First-principles data

BaSnN in P42/mmc by PBEsol → average DOS within approximately ±0.2 eV of the Fermi level 0.532 states/eV per atom, modulus of rigidity (Hill average) 35.05 GPa, E_Hill 86.94 GPa, C11 125.6 GPa, C12 49.48 GPa, C13 34.71 GPa
Rh3Ir in Pm-3m, +3% uniaxial strain along [001], other dimensions held by optB88-vdW → average DOS within approximately ±0.2 eV of the Fermi level 1.431 states/eV per atom, average electron speed at the Fermi level 4.632 10⁵ m/s, ΔE vs. the undeformed cell 16.76 meV atom⁻¹, longitudinal stress in uniaxial tension (+) or compression (−) 12.20 GPa
Hg₇Sn intermetallic in Fm3̄m by LDA → average DOS within approximately ±0.2 eV of the Fermi level 0.323 states/eV per atom
NbPtAg₄ intermetallic in F4̄3m by AM05 → average DOS within approximately ±0.2 eV of the Fermi level 0.699 states/eV per atom
Ta4AlSi in I422 by rev-vdW-DF2 → average DOS within approximately ±0.2 eV of the Fermi level 0.621 states/eV per atom
W₂RhCo intermetallic in I4/mmm by PBEsol → average DOS within approximately ±0.2 eV of the Fermi level 0.514 states/eV per atom, average electron speed at the Fermi level 6.346 10⁵ m/s, modulus of rigidity (Hill average) 146.1 GPa, E_Hill 379.3 GPa, C11 420.7 GPa, C12 314.4 GPa
Cr₂Ga intermetallic in I4/mmm by PBEsol → average DOS within approximately ±0.2 eV of the Fermi level 0.874 states/eV per atom, average electron speed at the Fermi level 2.679 10⁵ m/s, modulus of rigidity (Hill average) 105.8 GPa, E_Hill 272.0 GPa, C11 355.9 GPa, C12 149.4 GPa
InGa₂Zn intermetallic in Pmmm by r2SCAN → average DOS within approximately ±0.2 eV of the Fermi level 0.346 states/eV per atom, average electron speed at the Fermi level 10.42 10⁵ m/s, direction-averaged Drude plasma frequency 9.063 eV, orientation-averaged ρλ product 8.450 10⁻¹⁶ Ω m²